DFT results

Compound  Symmetry  Case  Theory  Remark  Result
the reaction Al(dmap)* → Al* + dmap* on Al/Ni-terminated NiAl(110)  -  dmap: 1-dimethylamino-2-propoxide  harmonic transition-state theory on rev-vdW-DF2  this method missed its lab check on barriers; DFT didn't follow the whole path  log10 k$_{fwd}$ (s⁻¹) at 200 °C -5.7; log10 k$_{fwd}$ (s⁻¹) at 300 °C -2.6; log10 k$_{fwd}$ (s⁻¹) at 400 °C -0.3; log10(k$_{rev}$/s⁻¹) at 300 °C, per site at unit coverages 8.3
Cl-terminated (-111) surface of monoclinic HfO$_{2}$ with 9.2 Cl atoms per nm²  -  reaction Hf* + 4 Cl* + 2 PEt3(g) → Hf vacancy + HfCl4(PEt3)2(g) at a top Hf atom (originally bonded to 4 O and 3 Cl), 1.31 nm² cell  RPBE//r²SCAN+rVV10  not checked against measurements; includes the strain of a crowded layer; may include a rearrangement of the surface  overall reaction energy, normalized per atom removed -2.94 eV
gas-phase dissociative ionization e⁻ + GeH2Ph → GeH2⁺ (as loosely held pieces) + Ph + 2 e⁻  -  -  B2GP-PLYP-D3(BJ)//ωB97X-D3(BJ)  not checked against measurements  reaction threshold energy from thermochemistry at 0 K 11.49 eV
carbon-depositing step CC(C)CHCHCC* → CCHCHC(C)C* + C* on the (10-15) face of ruthenium  -  -  RPBE//rev-vdW-DF2  -  activation barrier relative to the adsorbed reactant 1.45 eV
gas-phase reaction TaBr5 + NH3 → TaBr4(NH2) + HBr  -  -  CCSD(T)//PBE0-D3(BJ)  not checked against measurements; the barrier from the reactants' complex may be much higher  ΔH^‡ at 298 K for one step, referenced to isolated reactants 27.0 kJ mol⁻¹
gas-phase dissociation Ni(OH)(Me-amd) → Ni(OH) + Me-amd  -  Me-amd: N,N'-dimethylacetamidinato  B2GP-PLYP-D3(BJ)//ωB97X-D3(BJ)  not checked against measurements; spin-contaminated; an electronic state is unsure  BDE(0 K) 4.20 eV
indium-doped wurtzite AlN (33.3% of cation sites)  -  (0001) film at +2% biaxial strain, one quasi-random Al32In16N48 cell, uniform polarization reversal through the layered hexagonal structure  DFT (LDA)  not checked against measurements  ferroelectric switching barrier 379.6 meV per formula unit; E$_{reversed}$ − E$_{initial}$ (dopants fixed in place) -0.2 meV per formula unit; ½ΔP on switching, c-axis component 118.6 μC cm⁻²
B_i (intralayer) in free-standing monolayer 2H-MoSe$_{2}$  -  -  dielectric-dependent range-separated hybrid r²SCAN  such values missed their lab check  (+1/0) defect level above the top of the valence band 0.96 eV; (+1/0) defect level below the bottom of the conduction band 1.48 eV; (+1/0) charge transition level relative to the vacuum level -5.03 eV; (0/−1) defect level above the top of the valence band 1.58 eV; (0/−1) defect level below the bottom of the conduction band 0.86 eV; (0/-1) charge transition level relative to the vacuum level -4.41 eV
Mg$_{3}$Ir  #194  r2SCAN structure  r²SCAN + Boltzmann transport with a constant relaxation time  this method missed its lab check on Hall coefficients for a constant mean free path  ordinary Hall coefficient for B ∥ a and ω$_{cτ}$ ≪ 1 at 295 K (R$_{H}$ < 0 for electrons) 2.03 ×10⁻¹⁰ m³/C; low-field ordinary Hall coefficient R$_{H}$ at 295 K for B ∥ c 4.43 ×10⁻¹⁰ m³/C; direction-averaged ordinary low-field Hall coefficient R$_{H}$ at 295 K (negative for electrons) 2.83 ×10⁻¹⁰ m³/C
Σ5(110)/(7-10)[001] asymmetric tilt GB in fcc Al  -  -  DFT-PBEsol  the same calculation in r2SCAN missed its lab check  γ$_{GB}$ 0.599 J/m2
1L-WS$_{2}$/1L-MoS$_{2}$/1L-WS$_{2}$ (AbA CaC AcA from the bottom)  -  sites lettered from the bottom, anions in capitals, strained to a common lattice  rev-vdW-DF2  not checked against measurements  valence band maximum with respect to the top-surface vacuum level -5.495 eV; E$_{CBM}$ − E$_{vac}$ (top side) -4.399 eV
gas-phase protolysis Rh(acac)(cod) + HCl → Rh(cod)Cl + Hacac  -  Hacac: acetylacetone (enol), acac: acetylacetonate, cod: 1,5-cyclooctadiene  ωB97M-V//ωB97X-D3(BJ)  this method missed its lab check on transition metals' reaction enthalpies  Δ$_{r}$H(298 K) 51.9 kJ mol⁻¹; reaction Gibbs energy Δ$_{r}$G at 100 °C and 1 bar 30.4 kJ mol⁻¹; reaction Gibbs energy Δ$_{r}$G at 200 °C and 1 bar 24.3 kJ mol⁻¹; reaction Gibbs energy Δ$_{r}$G at 300 °C and 1 bar 18.4 kJ mol⁻¹; reaction Gibbs energy Δ$_{r}$G at 400 °C and 1 bar 12.5 kJ mol⁻¹
P4mm BaTiO$_{3}$(001) ferroelectric capacitor with RuO$_{2}$-terminated SrRuO$_{3}$(001) top and bottom electrodes in short circuit  -  13 cation planes thick, ending in BaO, cubic perovskite SrRuO3 strained to fit the film, abrupt single-domain model  r²SCAN+rVV10  this method missed its lab check; sensitive to spin; includes any change in the interface's bonding  Φ$_{n}$(P away from electrode) − Φ$_{n}$(P toward electrode) 0.55 eV; change in electron barrier height on polarisation reversal (away from the electrode minus towards it, rescaled to a thick film) 1.39 eV; eff. screening length 0.178 Å
wurtzite ZnO  P63mc  Mn on Zn's site, with the pure elements as reservoirs  DFT-HSE06  a hybrid suits this metal reservoir poorly; not checked against measurements  ΔH$_{f}$ (E$_{F}$ = E$_{VBM}$ + E$_{g}$/2) -1.11 eV; preferred defect charge q with the electron chemical potential at mid-gap 0.00 e; defect formation energy of the +2 charge state for E$_{F}$ at the valence band edge -2.41 eV; defect formation energy of the +1 charge state for E$_{F}$ at the valence band edge -2.22 eV; defect formation energy of the 0 charge state for E$_{F}$ at the valence band edge -1.11 eV
P-doped amorphous SiO2 (PSG) with eight Si atoms for every P atom (simulation cell Si$_{32}$P$_{4}$O$_{74}$)  -  reaction P=O + HF → P(F)-OH of one molecule with one P=O bond, at one 1.45 Å bond picked for a low transition state, with the attacked P bonded to 4 O, and the double bond's O to 1 P  r²SCAN on r²SCAN+rVV10 geometries  the same calculation in r2SCAN+rVV10 missed its lab check on reaction energies; the glass is a bond-switching model  net reaction energy E$_{rxn}$ (reference: molecule in vacuum and empty glass matrix, negative values favorable) -0.11 eV
an isolated pair of neutral Fe and Pb atoms  -  lowest electronic state found  scalar-relativistic r²SCAN  -  E$_{HOMO}$ at R = 0.35 Å -2.93 eV; E$_{HOMO}$ at R = 0.4 Å -2.67 eV; E$_{HOMO}$ at R = 0.45 Å -3.73 eV; E$_{HOMO}$ at R = 0.5 Å -4.71 eV; E$_{HOMO}$ at R = 0.6 Å -4.63 eV; E$_{HOMO}$ at R = 0.7 Å -4.37 eV